Computed values

Calculations on C incorporated on the N sublattice (C_N) in gamma-Ge3N4 in Fd-3m (12.5% C substitution) with PBEsol+D3(BJ) (remark: doubtful: the moment doesn't fit the electron count, so bands are partly filled on this k-mesh) yield a net spin magnetic moment per cell of 0.764 Bohr magnetons and a maximum local spin moment of 0.138 Bohr magnetons.
With PET-OMat-S (machine-learned potential), we obtain for the (010) surface of Ti2SiGe in P-6m2 (3.5 Å thick) a surface energy per unit area of 1.35 J/m².
Calculations on a thin (11-20)-oriented layer of SrCd2Sb2 (≈9-Å-thick layer) with DFT (PBEsol) yield a calculated VBM–CBM gap of 0.67 eV.
Calculations on the (010) surface of Ir5CoAl6 in Cmmm (12.7 Å film) with DFT (PBE) yield a net magnetic moment μ of 0.02 μ_B/atom.